## bare Ir(111), surface Ir atom (bonded to 9 Ir, and to Mo of the adsorbate; level with the adsorbate-free surface's top heavy atom) beside intact adsorbed MoCl5, coverage 0.98 per nm²
r²SCAN on r²SCAN+rVV10 geometries results
remark: may be in another magnetic state
Bader effective charge of iridium in the ground state: -0.16 e
Ir Bader charge (core-hole state, incl. hole charge): -0.32 e